Computed values

Q: What does ωB97M-V/C-PCM//B3LYP-D4 give for Ge–Ge scission by F⁻ in aqueous media (germanium modeled as the Ge(OH)F2–GeH3 cluster) (3 added explicit waters, c(etchant) = 1 mol/L, associative path instead of the lowest path located) (remark: this method missed its lab check; the vibrations don't confirm a saddle; ωB97M-V's barriers for Ge and SiGe are far above those from measured etch rates)?
A: The Gibbs energy barrier at 25 °C (largest rise from the reactants or any minimum reached first) is 128.5 kJ/mol.

Task: estimate the LDA on r2SCAN+rVV10 geometries result for a free-standing α-Ga2O3(10-10) slab (corundum, R-3c) with 3 cation layers (pristine surface, indexed using lattice parameters 5.0, 5.0 and 13.4 Å) (remark: not checked against measurements; the film left that phase as it relaxed, and what it became depends on the search).
Answer: excess energy per surface area (mean of both faces, relative to the crystal) 1.541 J/m², energy relative to the bulk β (C2/m) phase 1068.6 meV per cation and magnitude of the difference between its faces' vacuum levels 0.60 eV

Task: estimate the RPBE on rescaled r2SCAN geometries result for a freestanding 1.13-nm-thick (10-10)-oriented thin film of hexagonal VSi2 (P6222) (17 atomic layers, symmetric Si termination, as-cut d_12 = 0.64 Å to the subsurface Si layer, T = 300 K, I ∥ [1-210]) (remark: not checked against measurements; functionals differ widely on its moments).
Answer: ballistic conductance per width 4.03 G₀/nm, ballistic conductance per cross-sectional area 0.272 ×10¹⁵ S/m², ratio to the bulk's ballistic conductance per area 0.654, ratio to the bulk's conductivity (at the same constant relaxation time) 0.552 and share of the ballistic conductance in the majority spin channel 50 %

Task: estimate the r2SCAN ΔSCF on r2SCAN+rVV10 geometries result for a C atom (bonded to H and 2 C, and to Mo of the surface) of intact adsorbed RuCp2 on bare Mo(110) (coverage 0.89 per nm²) (remark: its lab check passed, but had no case like this; partly dissociated, with a bond stretched by over 18%).
Answer: core-level C 1s binding energy (from the Fermi level, calibrated to one measured line) 283.89 eV

Task: estimate the r2SCAN+rVV10 result for the reaction N-Ti(NMe2)3* + NH3 + NH3 → N-Ti(NH2)(NMe2)2* + HNMe2 + NH3 (co-reactant's ligand exchange; following N-H* + Ti(NMe2)4 → N-Ti(NMe2)3* + HNMe2; the grafted Ti is bonded to one NH of the surface) on (0001) face of β-Si3N4 bearing 6.0 NH2 and 6.0 NH per 100 Å² (periodic cell with a 1.50 nm² cross section) (remark: not checked against measurements).
Answer: co-adsorption energy of both molecules before reaction (negative if bound) -0.74 eV, reaction energy (from the separated reactants to the separated products) 0.12 eV, reaction energy (from the separated reactants to the separated products, at the best site found) -0.01 eV, reaction energy (from the separated reactants to the adsorbed products, before desorption) -0.35 eV and desorption energy of both gaseous products 0.47 eV

Task: estimate the r2SCAN on r2SCAN+rVV10 geometries result for intact adsorbed SiMe2Cl2 on clean NiSi(010) (Pnma setting, b the shortest axis) (surface concentration Γ = 0.89 nm⁻²) (remark: the thin slab distorts; the surface is metastable, as it has a lower form; at best metastable, as a reacted form is lower).
Answer: work function with the adsorbate 3.59 eV

Task: estimate the DD-r2SCAN result for a copper dopant on a zinc site in ZnSe (total magnetic moment 1 μB for q = 0 and 0 μB for q = -1).
Answer: transition level above valence band (0/-1) 0.86 eV and transition level below conduction band (0/-1) 1.95 eV
When ZnSe (F-43m) is measured, the defect level above the valence band is 0.6 eV (for Cu, acceptor, Zn site) and the defect level below the conduction band is 1.98 eV (single crystal, for Cu, acceptor, Cu on Zn site, singly negative to neutral).

Task: estimate the DFT (r2SCAN) result for an O atom (bonded to 3 In and 1 Ga; 3.32 Å from the defect) at an O vacancy (charge 0; the missing O was bonded to 2 In, 1 Ga and 1 Zn; nearest metals In at 1.4 Å, Ga at 1.7 Å, In at 2.5 Å, Zn at 2.6 Å and In at 3.5 Å) in a-In–Ga–Zn–O with cation ratio In:Ga:Zn = 10:1:1 (remark: such values missed their lab check; a learned potential made the glass).
Answer: quadrupole coupling C_Q of ¹⁷O 3.29 MHz and field-gradient asymmetry η 0.47

Q: What does r2SCAN + transition-state theory with a kT/h prefactor give for a regular Si-Si bond near the interface of SiO2 on Si0.75Ge0.25(001) strained to Si (1.6 Å into the Si0.75Ge0.25 from interface 1, total charge 0, reaction: Si-Si + H2S → Si-SH + H-Si) (remark: one path at one site in one model; an end point may not be fully relaxed; more than one step, with one saddle converged; the products have a lower arrangement; not checked against measurements)?
A: The log10 of the zero-point-corrected reverse rate per second (at 125 °C) is 0.7 and the log10 of the zero-point-corrected reverse rate per second (at 400 °C) is 5.9.

Task: estimate the RPBE on rescaled r2SCAN geometries result for a freestanding 0.62-nm-thick (010)-oriented thin film of orthorhombic TiSi2 (Fddd) (9-atomic-layer slab, a shortest and c longest, Si termination on both sides, each cut 0.72 Å above the next Ti plane, ordered H overlayer adsorbed on the top side at a coverage of 4.9 atoms nm⁻²) (remark: this method missed its lab check on elements' work functions).
Answer: work function (mean of the top and bottom faces) 4.41 eV

Task: estimate the DFT (PBEsol) result for Cu self-diffusion along the coincidence interface of Cu(111) with O-terminated α-Al2O3(0001) (13:4 surface unit cells, twist angle 13.9°, in-plane strain in Al2O3 of -4.2% and -4.2%) (remark: the same calculation in r2SCAN missed its lab check; an idealized interface; may depend on the cell's width; not relaxed in its magnetic state).
Answer: migration barrier of the Cu vacancy (along [-101]) 0.64 eV and migration barrier of the Cu vacancy (along [1-21]) 0.64 eV

Q: What does HISS + one-dimensional multiphonon theory with HSE06 coupling give for a silicon dopant on a tin site in cassiterite (SnO2) (total magnetic moment 1 μB for q = +1 and 0 μB for q = 0) (remark: the carrier changes its orbital on the way; from an extrapolated curve; near or past the s-wave limit, so it only shows fast capture; such values missed their lab check badly, and real capture can be far faster)?
A: The direct multiphonon capture cross-section at 300 K (hole capture at charge 0) is 6.6e-14 cm².

Task: estimate the ωB97M-V/SMD//B3LYP-D4 result for the aqueous cleavage of the Si-Si bond of Si(OH)2-Si on an edge of a ten-atom cage cut from silicon and capped with H, as on a (100) face (a cluster model of silicon) by water (helped by NH3) (3 further explicit waters, etchant at 1 mol/L, associative path) (remark: this method missed its lab check).
Answer: Gibbs energy barrier at 25 °C (largest rise from the reactants or any minimum reached first) 46.8 kJ/mol, log10 of the Eyring rate per bond in s⁻¹ (25 °C, 1 mol/L of etchant) 4.6 and log10 of the second-order Eyring rate constant per bond in L mol⁻¹ s⁻¹ (25 °C, dilute limit) 4.6

Task: estimate the LAK on r2SCAN geometries result for an O atom (neighbours Ga at 1.84 Å (which has 4 O), Zn at 1.91 Å (3 O), Zn at 1.92 Å (4 O); 3.41 Å from the defect) at an O vacancy (charge +2; the missing O was bonded to 1 Ga and 3 Zn; nearest metals Zn at 2.3 Å, Zn at 2.8 Å, Zn at 3.3 Å, Zn at 3.3 Å and Zn at 3.6 Å) in amorphous Ga-Zn oxide (Ga:Zn = 1:2) (remark: such values missed their lab check; a learned potential made the glass; includes a lasting rearrangement of the glass).
Answer: quadrupole coupling C_Q of ¹⁷O 4.85 MHz and field-gradient asymmetry η 0.27

Task: estimate the RPBE on rescaled r2SCAN geometries result for F at a vacancy trap site in hexagonal Zr (P63/mmc) (vacancy creation plus F insertion beside 5 Zr, HF dissociating to supply F and give off H2) (remark: not checked against measurements).
Answer: solution energy (without zero-point energy) 0.84 eV and solution energy (with zero-point energy from r2SCAN) 0.78 eV

Q: What does r2SCAN+rVV10//rev-vdW-DF2 give for the reaction Rh(cyclo[C(CH2)CHCHCHCH])* → Rh* + cyclo[C(CH2)CHCHCHCH]* on Rh(100) (remark: the same calculation in rev-vdW-DF2 missed its lab check; an adsorbate's ring lies on the surface, and has nearly left its metal)?
A: The activation barrier from the adsorbed reactant is 0.65 eV.

Q: What does rev-vdW-DF2 on r2SCAN+rVV10 geometries give for the reaction La-O + H2 → La-H + H-O of one molecule with one La-O bond in LaAlO3 glass (at a representative 2.5 Å La–O bond, with the attacked La coordinated by 8 O, and the leaving O by 1 Al and 3 La at 92°, 98° and 104° to that bond) (remark: not checked against measurements; a learned potential made the glass; other bonds change too; the search is unsure in glasses with a metal; includes a lasting rearrangement of the glass)?
A: The energy of the molecule beside the bond before it reacts (relative to the free gas and the empty glass) is 0.96 eV.

Task: estimate the RPBE//rev-vdW-DF2 result for the reaction Ru(acac)2(CO)2* → Ru(acac)(CO)2* + acac* on Al-terminated RuAl(100) precovered with 22.3 Ru per nm² (1.61 nm² cell, acac: acetylacetonate) (remark: the program warned about an electronic state; the search may have missed a lower arrangement of the layer; the clean surface was searched harder than the layer; DFT didn't follow the whole path; it binds differently on the clean surface).
Answer: energy of the transition state less that on the clean surface, both relative to the gas 0.08 eV

Task: estimate the r2SCAN+rVV10 on r2SCAN geometries result for (100) cleavage through a layer of substitutional Ta on Ti sites in cubic TiN (Fm-3m) (areal density of Ta 2.79 per nm² (1 every 4 planar primitive cells), neutral cell, cut across a 2.12 Å interlayer gap, mixed Ti/N termination on each face) (remark: not checked against measurements).
Answer: change in the relaxed work of separation per Ta atom (its segregation energy from the crystal to the new surface, negative if it embrittles) -0.20 eV, relative change in the relaxed work of separation (from the pure crystal's) -2.5 % and relaxed work of separation (both faces together) 3.49 J/m²

Task: estimate the hybrid DFT (HSE06) result for an O vacancy near the interface of amorphous La2O3 on amorphous SiO2 (5.9 Å into the amorphous SiO2 from interface 1, total charge 0, reaction: Si-Si + H2O → Si-OH + H-Si) (remark: one path at one site in one model; not checked against measurements).
Answer: forward barrier 1.20 eV, reverse barrier 2.25 eV and reaction energy (final less initial state) -1.05 eV

Q: What does DFT (r2SCAN) give for an O atom (bonded to 1 Ga and 3 Zn; 3.44 Å from the defect) at interstitial H (charge -1; as a hydroxyl; nearest metals Zn at 2.4 Å, Zn at 2.5 Å, In at 2.7 Å, In at 2.9 Å and In at 3.0 Å) in a-In–Ga–Zn–O with cation ratio In:Ga:Zn = 2:1:2 (remark: not checked against measurements; a learned potential made the glass; it may ionize in a larger cell; metals trap two of the electrons, and in HSE06 such forms are almost never as stable as charge +1; includes a lasting rearrangement of the glass; without the cell's charged background, about 0.2 eV higher per unit of positive charge; with the core hole its sign may differ)?
A: The initial-state O 1s binding-energy shift (relative to its element's mean in the defect-free film) is -0.19 eV and the initial-state O 1s binding-energy shift (relative to the same atom without the defect) is -0.24 eV.

Q: What does DD-PBE0 on HSE06 geometries give for a lithium–nitrogen defect pair (Li_i–N_O) in monoclinic HfO2 (charge -1, spin 1/2, on the O site with 4 Hf at a mean 2.20 Å, about C1 symmetry, nucleus: Hf with 7 O at 2.11 to 2.26 Å and 1 Li at 2.80 Å, with the most spin) (remark: hardly checked against measurements for such a metal; this charge is never the stable one; the orbital term is left out, and may be large; the isotropic part lacks core polarization)?
A: The isotropic ¹⁷⁷Hf hyperfine coupling a is -20.8 MHz and the axial ¹⁷⁷Hf hyperfine coupling b (A∥ = a + 2b) is 6.87 MHz.

Q: What does r2SCAN-D4/SMD//B3LYP-D4 give for the Si-O bond-breaking reaction in wet etching of As-doped oxide (modeled as a Si(OH)3-OAs(OH)2 cluster) by aqueous H2F3⁻ (1 M etchant, 3 more waters treated explicitly, associative channel) (remark: this method missed its lab check; the change with temperature is unreliable)?
A: The log10 of the Eyring rate per bond in s⁻¹ (80 °C, 1 mol/L of etchant) is 5.1.

Task: estimate the r2SCAN+rVV10//rev-vdW-DF2 result for the reaction Al(acac)Cl* → AlCl* + acac* on Al/Cu-terminated θ-CuAl2(101) (acac: acetylacetonate) (remark: the same calculation in rev-vdW-DF2 missed its lab check; DFT didn't follow the whole path).
Answer: activation barrier from the adsorbed reactant 1.28 eV

Task: estimate the PBEsol on rescaled r2SCAN geometries result for cleavage along the (100) plane of cubic NiGa (Pm-3m) (stepped cleavage surface, 4.07 Å × 4.07 Å surface cell) (remark: not checked against measurements; may be of another magnetic state).
Answer: relaxed work of separation (both faces together, for the lowest structure found in r2SCAN) 3.78 J/m²

Task: estimate the DFT (r2SCAN) result for a nitrogen–beryllium defect pair (N_B–Be_B) in h-BN (at the measured lattice, charge +1, atom: B with 3 N at 1.42 to 1.51 Å, 2.5 Å from the defect).
Answer: Bader charge of B (ground state) 2.22 e and change in the Bader charge of B (from the perfect crystal) 0.00 e

Q: What does r2SCAN+rVV10 give for an orthorhombic (Pca2_1) Hf0.5Zr0.5O2(001) ferroelectric capacitor with Ti-terminated TiN(111) electrodes at zero bias (8 cation planes (ordered alloy), rock-salt TiN under strain to fit the film, abrupt single-domain interfaces, polarization taken relative to cubic fluorite, Mo for the metal of the electrode's first plane at the top interface, polarized toward the top interface) (remark: not checked against measurements)?
A: The out-of-plane polarization in the film's middle as a share of the bulk's is 114 %.

Q: What does r2SCAN+rVV10 give for the etch step (*Si)Ge(OH)3 + H2O(g) + H2O(g) → *SiH + Ge(OH)4(g) + H2O(g) (H2O breaking the last Ge-Si back bond, with a second H2O as the proton's relay; once the site has reacted with 2 H2O) on (2×1)-reconstructed Si0.5Ge0.5(100) surface with each dimer atom terminated by one hydrogen atom (at the germanium atom originally bound to oxygen at 1.78, 1.79 and 1.80 Å and to silicon at 2.39 Å, with the 2.39 Å bond being cleaved, 1.22 nm² slab model) (remark: its k-points omit Γ, so the gap may be too wide; one random arrangement of the alloy)?
A: The highest occupied level of the slab (before the step, relative to vacuum) is -5.00 eV and the lowest unoccupied level of the slab (before the step, relative to vacuum) is -3.21 eV.

Q: What does ωB97X-D3(BJ) give for the gas-phase insertion SiF4 + SiHCl → SiHClFSiF3?
A: The Si-F distance (reacting bond in the first reactant) is 1.57 Å, the Si-F Mayer bond order (reacting bond in the first reactant) is 1.20 and the Hirshfeld charge on the Si in the first reactant is 0.69 e.

Q: What does rev-vdW-DF2 give for CH3 adsorbed on Si-terminated NbSi2(10-12) precovered with 7.8 CH3 per nm² (1.53 nm² cell) (remark: the surface itself rearranges; the layer rearranges into a higher form than its reference, and a lower one may exist; may include a further rebuilding of the surface)?
A: The net Bader charge on the adsorbate is -0.70 e, the work function change on adsorption is 0.09 eV and the highest harmonic wavenumber of the adsorbate is 3059 cm-1.

Q: What does DD-PBE0 on HSE06 geometries give for a silicon–boron defect pair (Si_C–B_C) in diamond (C) (S = 1/2 center, net charge 0, symmetry ~C3v)?
A: The net spin on all the B atoms is 0.30 electrons, the net spin on all the C atoms is 0.52 electrons and the net spin on all the Si atoms is 0.18 electrons.

Q: What does DFT (r2SCAN) give for interstitial V in W2C (P-31m)?
A: The Bader charge of V is 0.91 e, the magnetic moment of V is 0 μB, the relaxation volume is 12.2 Å³, the shortest V-C distance is 2.17 Å and the shortest V-W distance is 2.30 Å.